Calculated properties

Calculations on a Si vacancy (charge +2; 5.3 Å into the 4H-SiC from the interface; nearest its centre are C at 0.5 Å, C at 1.6 Å and C at 1.6 Å) in a stack of SiO2-covered 4H-SiC(11-20) with PBEsol on HSE06 geometries (remark: atoms' shifts narrowly missed their lab check; one small model of the interface; atoms move off their sites) yield a defect-induced initial-state ΔE_B(C 1s) for one atom at a distance of 0.5 Å from the defect center of 3.96 eV, a mean initial-state C 1s core-electron binding energy shift (ΔCEBE) induced by the defect on 2 atoms lying 1.6 Å from its centre of 1.83 eV, a defect-induced initial-state ΔE_B(C 1s) for one atom at a distance of 1.7 Å from the defect center of 1.80 eV, a defect-induced initial-state ΔE_B(Si 2p) for one atom at a distance of 2.9 Å from the defect center of 1.20 eV, a mean initial-state Si 2p core-level shift (CLS) in binding energy due to the defect for 2 atoms at 3.0 Å from its centre (lower in value of 2 inequivalent sets there) of 0.81 eV and a defect-induced ΔE_B(Si 2p) (initial state, averaged over 2 atoms 3.0 Å from the defect center, higher of 2 distinct values there) of 0.91 eV.